PBEsol gives FeGaO4 [P21/c] (remark: not the ground state) a volume of 9 Å^3/atom.
PBEsol gives AlCo5 [P-62m] (under an applied pressure of 4 GPa) a ΔV/V_0 of -1.763 %.
HSE06 predicts that SrPtH4 [Immm] (+3.38% shear strain between [001] and [100]) has an electron effective mass of 0.30 m₀.
HSE06+D3(BJ) gives AsSe [F-43m] (at 4.5 GPa) a mean density of states in a window of roughly ±0.2 eV centred on E_F of 0.504 states/eV per atom and a Fermi velocity averaged over the Fermi surface of 8.932 10⁵ m/s.
r2SCAN+D3(BJ) predicts that Ga8Se5S3 [P3m1] has a volume of 23 Å^3/atom.
r2SCAN gives TiNb2TaC4 [P2/m] (on the lattice of TiW2TaC4) a mean density of states in a window of roughly ±0.2 eV centred on E_F of 0.309 states/eV per atom.
r2SCAN+D3(BJ) predicts that C10H8Cl2AgI2N2 [P-1] ((001)-plane biaxial strain: -1.2%) has a longest Cl bond length in the first coordination shell of 2.738 angstrom and a strain perpendicular to the (001) plane of 0.851 %.
r2SCAN gives PbAlAg2La [I4_1/amd] an E_form of -0.4 eV/atom.
PBEsol gives Ba2Li6In [P-3m1] a volume of 28 Å^3/atom.
HSE06 gives NiLaO3 [R-3c] (+2.4% strain along the [1-100] axis, no transverse cell relaxation) a mean density of states in a window of roughly ±0.2 eV centred on E_F of 0.229 states/eV per atom, an elastic strain energy of 4.730 meV/atom and an applied uniaxial stress (σ > 0 for tension) of 6.166 GPa.
N12-SX predicts that KCs2AsF6 [Fm-3m] has a theoretical smallest direct gap of 6.159 eV.
Measurements on BiFeO3 (perovskite) find a saturation moment per atom of 0.01 μB (in a saturating field, 5 K, weak ferromagnetism of canted antiferromagnet, epitaxial film, SQUID magnetometry). r2SCAN+rVV10 gives T-phase BFO (uniaxial strain ε = +2.4% along [110]) a net magnetic moment μ of 0.0 μ_B/atom.